Calculated properties

[PET-MAD-S 1.6+D3(BJ) (machine-learned potential)] Pt3SnS8 in P-3m1: incompressibility = 49 GPa